CoPtAgAl (space group F-43m) by EAM (force field) => cell volume per atom 14.4 A^3/atom
In2GaTe2Se (space group P3m1) by PET-OMAD-S (machine-learned potential) => wavenumber of the lowest-lying optical phonon at the Brillouin zone centre (negative if imaginary) 60.51 cm^-1
Y2TiNiO6 (space group P21/c) by RPBE => magnetization M 0.20 μ_B/atom
ordered Ga0.75Al0.25P0.25As0.75 (space group R3m), neutral antisite P on the As sublattice (next to 1 Al and 3 Ga), 32 atoms per supercell, pure elements as reference by r2SCAN+D3(BJ) (remark: doubtful: it includes the strain energy of another functional's geometry) => ΔE_f -0.12 eV
TaTi3Ge2Si6 (space group C2) by DFT-PBEsol (remark: doubtful: it includes the strain energy of another functional's geometry) => ΔE_mix vs. C2 Ti2GeSi3 and C2 Ta2GeSi3 -16.25 meV/atom
W3MoO12 (space group Cm) by PET-OMat-S (machine-learned potential) => G_H 73.28 GPa, modulus of elasticity (Hill average) 193.3 GPa, isotropic Poisson ratio (VRH) 0.319
(1 1 0)-oriented ordered Mg0.5Zn0.5O surface (space group P4/mmm), film thickness 6.4 Å by HSE03 => valence band maximum below the vacuum level 5.33 eV
(10-11)-oriented hcp Y surface (space group P63/mmc), film thickness 13.6 Å by DFT-PBEsol => N(E) within ~0.2 eV of E_F 2.136 states/eV per atom
ordered In0.5Al0.125Ga0.375As0.5Sb0.5 (space group R3m) by DFT-PBE => ρ_calc 5.156 g/cm3, average nearest-neighbour interatomic distance 2.588 Å, lattice parameter a 8.775 Å, cell length c 21.47 Å, mean separation ⟨d⟩ between gallium and its 4 closest neighbors 2.639 Å, mean separation ⟨d⟩ between aluminum and its 4 closest neighbors 2.639 Å
epsilon-Ag3Sn (space group Pmmn), (100) surface, 7.2 Å film by DFT-PBEsol => γ_surf 0.79 J/m²
ScGaAl2Se6 (space group R3), neutral Ga-on-Al antisite (site 1 of 2), 40-atom cell, from the pure elements by PET-MAD-S 1.6 (machine-learned potential) => ΔE_f 1.12 eV
ordered Al0.5Ga0.5N (space group Cm) by WC => ΔE_mix vs. P63mc GaN and P63mc AlN -0.601 meV/atom
Cd5ZnSe3Te3 (space group Cm), neutral antisite Se on the Te sublattice (next to 3 Cd and 1 Zn), 36 atoms per supercell, pure elements as reference by SevenNet-0 (machine-learned potential) => ΔE_f -0.32 eV
Zr4Ni3PdSn4 (space group P-43m) by DFT-PBE => theoretical band-gap energy 0.27 eV
YScGaAlN4 (space group P2/m) by PET-OMAD-S (machine-learned potential) => bulk elastic modulus 176 GPa
(11-20)-oriented CaHfNP surface (space group R3m), film thickness 7.0 Å by DFT-PBE => γ_surf 0.93 J/m²
ordered Hf0.5Ti0.5O2 (space group P21212), Bi-for-Ti substitution, 1 out of 4 by DFT-PBE => lattice parameter a 4.830 Å, unit-cell parameter b 5.187 Å, cell length c 5.750 Å, ⟨d_NN⟩ (dopant site, 6-fold coordination) 2.234 Å, volume change per atom 4.848 %
FeB-type YPt by WC+SOC => N(E) within ~0.2 eV of E_F 0.563 states/eV per atom
CeNi2Ge2 (space group I4/mmm), Ga substituting for Ge, 25% Ga by RPBE => N(E) within ~0.4 eV of E_F 1.952 states/eV per atom
(0 1 0)-oriented ordered Pt2Ge0.5Si0.5 surface (space group C2/m), film thickness 6.0 Å by DFT-PBEsol => N(E) within ~0.2 eV of E_F 0.333 states/eV per atom
ZrSe2, isolated sheet by DFT-PBEsol => lattice parameter a 3.640 Å, thickness excluding van der Waals radii 3.365 Å
MoNiAl4 (space group I4/mmm) by EAM (force field) => cell volume per atom 19.9 A^3/atom
In (space group Im-3m), (001) surface, 11.2 Å film by LDA+SOC => work function φ 4.11 eV [observed: In (I4/mmm): work function = 4.09 eV (polycrystal, photoelectric effect)]
TiMoN (space group I-4m2) by PET-OMAD-S (machine-learned potential) => bulk elastic modulus 221 GPa